formula & space group & case & theory & remark & result \\
\hline
a-InZnO (In:Zn = 1:5) & - & Zn atom (bonded to 4 O; to 5 O without the defect; 2.03 Å from the defect) at an O vacancy holding one H (charge +1; as H on metal; the missing O was bonded to 4 Zn; nearest metals Zn at 2.0 Å, Zn at 2.1 Å, Zn at 2.2 Å, Zn at 2.6 Å and Zn at 3.6 Å) & DFT (r2SCAN) & not checked against measurements; a learned potential made the glass; includes a lasting rearrangement of the glass; without the cell's charged background, about 0.2 eV higher per unit of positive charge; with the core hole its sign may differ & initial-state contribution to the Zn 1s binding energy shift from the average over Zn atoms in the defect-free film 0.39 eV; Zn 1s binding energy shift in the initial-state approximation, relative to the same atom without the defect 0.23 eV \\
gaseous BBr3(PMe3) & - & name: tribromo(trimethylphosphine)boron & ωB97M-V//ωB97X-D3(BJ) & not checked against measurements & IE_v 9.33 eV; adiabatic ionization energy 8.84 eV; electron affinity (adiabatic, anion in loosely held pieces) 0.38 eV; VDE (anion optimizes to a loose complex of fragments) 3.14 eV \\
monoclinic HfO$_{2}$ with a fluorinated (001) face carrying bridging fluorine at an areal density of 7.6 nm⁻² & - & surface F atom (bonded to 2 Hf; level with the surface's top heavy atom; one of 4 alike) & HSE06 ΔSCF on r2SCAN+rVV10 geometries & its lab check passed, but had no case like this; one of several forms of this termination; the surface is metastable, as it has a lower form & fluorine 1s ionisation energy referred to the vacuum level and calibrated against one measured line 690.89 eV \\
a-SiO$_{2}$ (4.1 OH/nm²) & - & tetrakis(dimethylamido)hafnium adsorbed on a full inhibitor layer of trimethoxy(phenyl)silane (bound by SiPh(OMe)3 + H* → SiC8H11O2* + CH4O; 2.1 per nm²), 1.45 nm² cell & HSE06-D3(BJ)//r2SCAN+rVV10 & not checked against measurements; one patch of a glass that a learned potential made; the slab has a lower form & E$_{ads}$ of the molecule (negative = bound) -0.90 eV \\
As-doped Ge (Fd-3m, 8.1×10²⁰ cm⁻³, 1.85 at.% substitutional As) & - & periodic array of neutral dopants, at the undoped r2SCAN lattice, no spin-orbit coupling, conduction band edge taken at L & DFT (r2SCAN) & the same calculation in HSE06 missed its lab check; the sampled k-points may miss some valleys & electron optical effective mass 0.180 m_0; intraband plasma frequency 2.49 eV \\
Al & Fm-3m & P on Al's site & RPBE & not checked against measurements & formation energy above that of the most favorable P site 0.00 eV \\
Mg2Cu & Fddd & with a the shortest axis and c the longest & DFT (PBEsol) & not checked against measurements & electron-phonon coupling constant λ 0.185; transport e-ph coupling strength in the a direction, λ$_{tr}$,a 0.175; transport electron-phonon coupling constant λ$_{tr}$ along b 0.181; transport electron-phonon coupling strength λ$_{tr}$ for current along c 0.173; ω$_{log}$ 18.5 meV \\
lone Au atom on a substrate-free pristine 1H-MoSe$_{2}$ single layer & - & - & rev-vdW-DF2 on r2SCAN+rVV10 geometries & not checked against measurements & out-of-plane migration barrier through the layer from the landing site 3.93 eV \\
aqueous Si(NH2)3-NHBH2 & - & before any attack on the bond shown by the dash & ωB97M-V/SMD//B3LYP-D4 & - & WBI(Si–N_leaving) 0.67; IAO charge on the central Si atom 1.75 e; IAO charge on the leaving N -0.95 e; E$_{HOMO}$ -9.312 eV; LUMO level (possibly a diffuse orbital) 0.822 eV \\
BuOH adsorbed on TiN(111), with a full layer of O in the places of the next N, and H on one O in three & - & coverage 1.08 per nm², intact & vdW-DF2 & not checked against measurements; an idealized termination & energy of adsorption, negative when adsorption is favorable -0.80 eV \\
amorphous 2:1:1 indium-gallium-zinc oxide & - & In atom (neighbours O at 2.01, 2.10, 2.16, 2.32 and 2.45 Å; nearest metal In at 3.08 Å), defect-free, quenched sample 3 & HSE06 ΔSCF on r2SCAN geometries & not checked against measurements; a learned potential made the glass & In 3d core-level shift (CLS) from the mean In binding energy in the pristine film 0.75 eV \\
splitting of chemisorbed AlHBr into adsorbed AlBr and a hydrogen adatom on Al-terminated Al$_{3}$Ta(110) & - & - & harmonic transition-state theory on optB88-vdW//rev-vdW-DF2 & the same calculation in rev-vdW-DF2 missed its lab check on barriers & log10 k$_{fwd}$ (s⁻¹) at 200 °C 7.0; log10 k$_{fwd}$ (s⁻¹) at 300 °C 8.1; log10 k$_{fwd}$ (s⁻¹) at 400 °C 8.9 \\
gaseous CH2F2⁺ & - & doublet, cation of: difluoromethane & ωB97X-D3(BJ) & - & Hirshfeld partial charge on carbon 0.31 e; Hirshfeld charge on each H atom 0.23 e; Hirshfeld charge on each F atom 0.11 e; spin population (Hirshfeld) of the carbon atom 0.26; Hirshfeld spin on each H 0.19; Hirshfeld spin on each F 0.18 \\
cubic Mo (molybdenum) & Im$\bar{3}$m, No. 229 & substitutional Pt impurity (Pt$_\text{Mo}$) & r2SCAN + defect scattering theory & - & specific residual resistivity (dilute limit) 6.96 μΩ cm per at.% \\
reaction Ru(acac)2(CO)2* → Ru(acac)2(CO)* + CO* on Ru(0001) precovered with 1.9 acac per nm² & - & 1.59 nm² cell, acac: acetylacetonate & RPBE//rev-vdW-DF2 & the saddle has no imaginary mode on a rigid slab; it binds differently on the clean surface & ΔΔE_TS (covered − clean, each vs. gas phase) 2.07 eV \\
wurtzite GaN with Zn on 16.7% of the cation sites and Ti on 16.7% of the cation sites & - & stress-free, one quasi-random Ga32Zn8Ti8N48 cell & DFT (r2SCAN) & not checked against measurements & longitudinal acoustic velocity along c (open circuit) 7.57 km s⁻¹ \\
otherwise H-covered 4H-SiC(0001) with bilayer steps & - & reaction CH3* → CH2* + H* (decomposition of an adsorbed fragment; the group's H moves to a surface C atom that is two bonds from its site) at two neighbouring atoms of a step's edge (C-CH3 and bare C), 2.62 nm² cell & r2SCAN+rVV10 & - & TS distance between the H and C atoms that become bonded 1.48 Å; d(C–H) at the TS (bond cleaved) 1.48 Å; lower bound on the size of the imaginary frequency along the reaction coordinate at the TS 1933 cm^-1 \\
gas-phase dissociative electron attachment e⁻ + AlCl(NEt2) → AlCl + NEt2⁻ & - & - & B2GP-PLYP-D3(BJ)//ωB97X-D3(BJ) & not checked against measurements & thermodynamic threshold (T = 0 K) 1.25 eV \\
Cu$_{2}$O(100) surface bearing 5.6 bridging OH groups per nm², representing the native oxide of copper & - & reaction O-H* + Ru(C6H6)(chd) → O-Ru(chd)(C6H6·H)* (Ru(C6H6)(chd) = (benzene)(1,3-cyclohexadiene)ruthenium), 1.43 nm² cell & rev-vdW-DF2//r2SCAN+rVV10 & not checked against measurements & final-state energy with products adsorbed, relative to reactants at infinite separation 0.42 eV \\
elementary step Rh(CH$_{3}$C(O)CHC(CH$_{2}$)O)(C$_{2}$H$_{4}$)$_{2}$* → Rh(C$_{2}$H$_{4}$)$_{2}$* + CH$_{3}$C(O)CHC(CH$_{2}$)O* over the Rh(211) slab & - & - & r2SCAN+rVV10//rev-vdW-DF2 & this method puts whole depositions too far uphill; a pose with a barely broken bond is lower; the slab's lower magnetic state isn't used & energy of reaction with all species adsorbed separately -0.24 eV \\
the gas-phase reaction BH2Et → BHEt + H & - & - & CCSD(T)//PBE0-D3(BJ) & not checked against measurements & enthalpy of bond dissociation at 298 K 434.2 kJ mol⁻¹ \\
gaseous Ru(cymene)(chd) & - & chd: 1,3-cyclohexadiene, cymene: p-cymene & PBE0-D3(BJ) & - & shortest bond length from the central Ru to a ligand C atom 2.117 Å; longest distance from the central Ru to a coordinated C 2.225 Å; IAO charge on the central Ru 0.58 e; Bader partial charge on the central ruthenium atom 0.61 e \\
aqueous Ga–Sb oxidation reaction between H$_{2}$O$_{2}$ and the Ga(OH)$_{2}$(H$_{2}$O)–SbH$_{2}$ molecular cluster model of GaSb & - & 3 further explicit waters, etchant at 1 mol/L, multistep oxidation & ωB97M-V/C-PCM//B3LYP-D4 & this method missed its lab check; includes the metal's uptake of water; the metal may hold too few waters & Gibbs free energy of the reactant complex relative to the separated reactants at 25 °C -12.6 kJ mol⁻¹; activation free energy ΔG‡ from the isolated reactants to TS1 at 25 °C (H transfer with formation of the Ga-O bond) 58.2 kJ mol⁻¹; free energy at 25 °C of the intermediate with the bond unbroken and a new non-aqua ligand on the metal centre, relative to the isolated reactants -7.6 kJ mol⁻¹; Gibbs energy ΔG of the post-reactive complex relative to the reactants at infinite separation (25 °C) -335.1 kJ mol⁻¹ \\
SnF$_{4}$(001) & - & reaction Sn* + 4 F* + Si(CH3)3(OCH3)(g) → Sn vacancy + SnF3(OCH3)(g) + SiF(CH3)3(g) at a top Sn atom (originally bonded to 6 F), 1.65 nm² cell & ωB97M-V//r2SCAN+rVV10 & r2SCAN+rVV10 missed its lab check on which materials etch & overall reaction energy per removed atom 3.99 eV \\